Computed values

When Li<sub>i</sub> migration in hexagonal vanadium mononitride in P-6m2, No. 187 is calculated with optB86b-vdW on r²SCAN geometries (remark: not checked against measurements; a structure wasn't relaxed in its final electronic state), the migration barrier (along [001]) is 3.60 eV, the upper bound on the migration barrier (in all three dimensions) is 4.51 eV and the solution energy at the highest saddle (against bulk Li) is 6.87 eV.
We ran RPBE on r²SCAN geometries on Co<sub>i</sub> migration in cubic zirconium monocarbide in Fm-3m, No. 225 (remark: not checked against measurements) and found that its migration barrier (in all three dimensions) is 0.61 eV and its solution energy at the highest saddle (against bulk Co) is 5.67 eV.
We ran PBEsol on r²SCAN geometries on K diffusion by exchange with a vacancy in cubic IrAl in Pm-3m, No. 221 (on Al's site, paired with a vacancy of Al) (remark: not checked against measurements; an upper bound; activation energies built on it missed their lab check) and found that its migration barrier (in all three dimensions) is 2.23 eV and its top of the highest hop in which the guest moves (above the lowest guest-vacancy pair) is 1.27 eV.
When Cu migration by the vacancy mechanism in IrSi in Pnma (on Si's site, paired with a vacancy of Si, axes b < a < c) is calculated with RPBE on r²SCAN geometries (remark: not checked against measurements; activation energies built on it missed their lab check), the migration barrier (along [010]) is 0.68 eV, the upper bound on the migration barrier (in all three dimensions) is 1.54 eV and the top of the highest hop in which the guest moves (above the lowest guest-vacancy pair) is 0.34 eV.
When Nb migration by the vacancy mechanism in TaB2 in P6/mmm (on Ta's site, paired with a vacancy of Ta) is calculated with PBEsol on r²SCAN geometries (remark: not checked against measurements; activation energies built on it missed their lab check), the migration barrier (within the (001) plane) is 6.43 eV, the upper bound on the migration barrier (in all three dimensions) is 8.76 eV and the top of the highest hop in which the guest moves (above the lowest guest-vacancy pair) is 6.25 eV.
We ran RPBE on r²SCAN geometries on Hf migration by the vacancy mechanism in RhSi in Pnma (on Rh's site, paired with a vacancy of Rh, axes b < a < c) (remark: not checked against measurements; an upper bound; activation energies built on it missed their lab check) and found that its migration barrier (along [010]) is 2.61 eV, its upper bound on the migration barrier (within the (001) plane) is 2.84 eV, its upper bound on the migration barrier (in all three dimensions) is 3.43 eV and its top of the highest hop in which the guest moves (above the lowest guest-vacancy pair) is 1.70 eV.
When Ca migration by the vacancy mechanism in V2N in P-31m (on V's site, paired with a vacancy of V) is calculated with DFT (r2SCAN) (remark: not checked against measurements; activation energies built on it missed their lab check), the migration barrier (in all three dimensions) is 3.46 eV and the top of the highest hop in which the guest moves (above the lowest guest-vacancy pair) is 3.30 eV.
We ran PBEsol on r²SCAN geometries on diffusion of Ti-site La via Ti vacancies in tetragonal Ti<sub>2</sub>CN in I4<sub>1</sub>/amd, No. 141 (an ordered alloy) (remark: not checked against measurements; activation energies built on it missed their lab check) and found that its migration barrier (within the (001) plane) is 4.46 eV, its upper bound on the migration barrier (in all three dimensions) is 4.54 eV and its top of the highest hop in which the guest moves (above the lowest guest-vacancy pair) is 2.36 eV.
When Sn diffusion by exchange with a vacancy in orthorhombic dinickel silicide in Pnma, No. 62 (on Ni's site, paired with a vacancy of Ni, axes b < a < c) is calculated with PBEsol on r²SCAN geometries (remark: not checked against measurements; an upper bound; activation energies built on it missed their lab check), the migration barrier (along [010]) is 1.54 eV, the upper bound on the migration barrier (within the (001) plane) is 1.54 eV, the upper bound on the migration barrier (in all three dimensions) is 1.66 eV and the top of the highest hop in which the guest moves (above the lowest guest-vacancy pair) is 1.17 eV.
We ran DFT (r2SCAN) on Sn migration by the interstitial mechanism in Ta2C in P-3m1 (remark: not checked against measurements) and found that its migration barrier (within the (001) plane) is 3.07 eV, its upper bound on the migration barrier (in all three dimensions) is 3.90 eV and its solution energy at the highest saddle (against bulk Sn) is 12.16 eV.
When Si diffusion by exchange with a vacancy in cubic niobium monocarbide in Fm-3m, No. 225 (on C's site, paired with a vacancy of C) is calculated with PBEsol on r²SCAN geometries (remark: not checked against measurements; the ideal crystal is unstable in this method; activation energies built on it missed their lab check), the migration barrier (in all three dimensions) is 2.42 eV and the top of the highest hop in which the guest moves (above the lowest guest-vacancy pair) is 2.42 eV.
We ran RPBE on r²SCAN geometries on Pd<sub>i</sub> migration in hexagonal zirconium diboride in P6/mmm, No. 191 (remark: not checked against measurements) and found that its migration barrier (within the (001) plane) is 3.30 eV, its upper bound on the migration barrier (in all three dimensions) is 3.37 eV, its energy of the true interstitial above the lowest form, where it takes a host atom's site is 2.95 eV and its migration barrier as a true interstitial, never resting on a host atom's site is 0.35 eV.
We ran RPBE on r²SCAN geometries on Zn<sub>i</sub> migration in trigonal tungsten semicarbide in P-31m, No. 162 (remark: not checked against measurements) and found that its migration barrier (within the (001) plane) is 1.52 eV, its migration barrier (in all three dimensions) is 2.68 eV and its solution energy at the highest saddle (against bulk Zn) is 5.88 eV.
We ran RPBE on r²SCAN geometries on vanadium diffusion by exchange with a vacancy in cubic rhodium aluminide in Pm-3m, No. 221 (on Al's site, paired with a vacancy of Al) (remark: not checked against measurements; activation energies built on it missed their lab check) and found that its migration barrier (in all three dimensions) is 2.56 eV and its top of the highest hop in which the guest moves (above the lowest guest-vacancy pair) is 2.56 eV.
When Y diffusion by exchange with a vacancy in hexagonal tungsten carbide in P-6m2, No. 187 (on W's site, paired with a vacancy of W) is calculated with PBEsol on r²SCAN geometries (remark: not checked against measurements; activation energies built on it missed their lab check), the migration barrier (within the (001) plane) is 4.49 eV, the upper bound on the migration barrier (in all three dimensions) is 4.58 eV and the top of the highest hop in which the guest moves (above the lowest guest-vacancy pair) is 1.42 eV.
When Ca diffusion by exchange with a vacancy in tetragonal copper dialuminide in I4/mcm, No. 140 (on Al's site, paired with a vacancy of Al) is calculated with RPBE on r²SCAN geometries (remark: not checked against measurements; an upper bound; activation energies built on it missed their lab check), the migration barrier (within the (110) plane) is 1.81 eV, the upper bound on the migration barrier (in all three dimensions) is 2.10 eV and the top of the highest hop in which the guest moves (above the lowest guest-vacancy pair) is 1.39 eV.
When Co diffusion by exchange with a vacancy in tetragonal Ru<sub>2</sub>Al<sub>3</sub> in I4/mmm, No. 139 (on Ru's site, paired with a vacancy of Ru) is calculated with optB86b-vdW on r²SCAN geometries (remark: not checked against measurements; an upper bound; activation energies built on it missed their lab check), the migration barrier (within the (001) plane) is 3.08 eV, the upper bound on the migration barrier (in all three dimensions) is 5.71 eV and the top of the highest hop in which the guest moves (above the lowest guest-vacancy pair) is 2.76 eV.
We ran optB86b-vdW on r²SCAN geometries on Ca diffusion by exchange with a vacancy in cubic zirconium mononitride in Fm-3m, No. 225 (on Zr's site, paired with a vacancy of Zr) (remark: not checked against measurements; activation energies built on it missed their lab check) and found that its migration barrier (in all three dimensions) is 4.52 eV and its top of the highest hop in which the guest moves (above the lowest guest-vacancy pair) is 3.38 eV.
When diffusion of the interstitial F along the Σ5 (310)[001] symmetric tilt grain boundary in fluorite CoSi2 is calculated with DFT (r2SCAN) (remark: not checked against measurements; some host atoms leave their sites in the lowest form), the migration barrier (along [001]) is 1.83 eV, the migration barrier (along [1-30]) is 1.83 eV, the migration barrier in the easiest direction minus the bulk's is 0.26 eV and the migration barrier in the easiest direction minus the bulk's, plus the segregation energy is -1.22 eV.
We ran DFT (PBEsol) on diffusion of the pair of substitutional Cu and a vacancy on Si sites along the (114)[1-10] symmetric tilt grain boundary in C11b MoSi2 (remark: not checked against measurements) and found that its migration barrier (along [1-10]) is 1.66 eV, its migration barrier (along [22-1]) is 3.87 eV, its migration barrier in the easiest direction minus the bulk's is 1.15 eV and its migration barrier in the easiest direction minus the bulk's, plus the segregation energy is -2.63 eV.
We ran PBEsol on r²SCAN geometries on Be diffusion by exchange with a vacancy in orthorhombic zirconium disilicide in Cmcm, No. 63 (on Si's site, paired with a vacancy of Si, axes c < a < b) (remark: not checked against measurements; activation energies built on it missed their lab check) and found that its migration barrier (along [001]) is 1.28 eV, its upper bound on the migration barrier (in all three dimensions) is 1.66 eV and its top of the highest hop in which the guest moves (above the lowest guest-vacancy pair) is 1.28 eV.
When Fe migration by the interstitial mechanism in W2N in I41/amd is calculated with DFT (r2SCAN) (remark: not checked against measurements; the host's order may not be its lowest; the ideal crystal is unstable in this method; a lower, disordered structure isn't counted), the migration barrier (in all three dimensions) is 1.48 eV and the solution energy at the highest saddle (against bulk Fe) is 6.11 eV.
We ran RPBE on diffusion of the interstitial N along the coincidence interface of Si-terminated NiSi2(111) with N-terminated TiN(111) (matched at 7:12 surface cells, rotated by 10.9°, TiN strained by -2.8% and -2.8%) (remark: the same calculation in r2SCAN missed its lab check; an idealized interface) and found that its migration barrier (along [-101]) is 1.64 eV, its migration barrier (along [1-21]) is 1.64 eV, its migration barrier in the easiest direction minus the bulk's is 1.31 eV and its migration barrier in the easiest direction minus the bulk's, plus the segregation energy is -0.55 eV.
We ran optB86b-vdW on r²SCAN geometries on Rh migration by the vacancy mechanism in W in Pm-3n (on W's site, paired with a vacancy of W) (remark: not checked against measurements) and found that its migration barrier (in all three dimensions) is 3.11 eV, its top of the highest hop in which the guest moves (above the lowest guest-vacancy pair) is 2.80 eV and its solute-vacancy binding energy (positive if they attract) is 0.24 eV.